Calculated properties

Crystal	Symmetry	Case	Theory	Remark	Result	expt.
Ga$_6$SeS$_5$	-	free-standing 2D crystal	LDA	doubtful	VBM depth below vacuum 6.39 eV	-
Mg2SnSiN4	P21	-	PBEsol	-	mean atomic volume 12.2 Å³ per atom	-
InAlS3	P63/mmc	neutral In interstitial, 30-atom cell	LDA	-	maximum atomic displacement in the host lattice 1.242 Å	-
alpha-Ti	-	-	r²SCAN	-	near-Fermi-level density of states (DOS, window half-width ≈ 0.2 eV) 0.899 states/eV per atom; ⟨v$_F$⟩ 3.160 10⁵ m/s	-
rhombohedral Cd4SSeTe2	R3m, rhombohedral	(11-20) facet, 11.0 Å film	r²SCAN	-	VBM depth below vacuum 5.67 eV	-
(11$\bar{2}$0) CoCuAl surface	P3m1, trigonal	4.0 Å film	PBE	-	⟨d$_{NN}$⟩ 2.423 Å; film thickness (nucleus to nucleus) 2.932 Å; minimum nearest-neighbour distance 2.219 Å	-
Pb2SSe	R-3m	(10-10) surface, 4.9 Å film	PBEsol	-	CBM depth below vacuum 3.60 eV	-
HfGeO$_4$	Pmn2$_1$, orthorhombic	-	PBEsol	-	lattice parameter a 3.834 Å; c 9.017 Å; density ρ 4.924 g cm⁻³; ⟨d$_{NN}$⟩ 1.828 Å; avg. distance from Hf to its 5 NNs 1.998 Å	-
NbWSi$_4$	-	(010) slab, about 12 Å thick ({001} on the underlying tetragonal axes), with As for the outermost Si	r²SCAN	-	near-Fermi-level density of states (DOS, window half-width ≈ 0.2 eV) 0.348 states/eV per atom	-
cubic GaP	-	-	r²SCAN	-	formation energy from the elements -0.53 eV/atom	formation enthalpy = -103.8 kJ/mol (from red phosphorus)
In$_3$GaP$_2$As$_2$	Pmm2, orthorhombic	-	PBEsol	-	lattice parameter a 4.142 Å; lattice parameter b 4.156 Å; c 11.78 Å	-
Sc2InAlN4	C2/m	Ga substituting for Al, 1 in 4	SevenNet-0 (machine-learned potential)	-	energy of substitution 2.02 eV	-